Calculated properties

compound	space group	case	functional	total spin-up minus spin-down population of the H atoms [electrons]	total spin-up minus spin-down population of the Hf atoms [electrons]	total spin-up minus spin-down population of the O atoms [electrons]	total spin-up minus spin-down population of the Ta atoms [electrons]	total spin-up minus spin-down population of the Zr atoms [electrons]
hafnium zirconate	Pc	H_i-Ta_Hf complex, polar orthorhombic phase, Hf and Zr in alternate (001) planes, charge -1, spin 1/2, about C1 symmetry	PBEsol on HSE06 geometries	0.05	0.06	0.25	0.55	0.09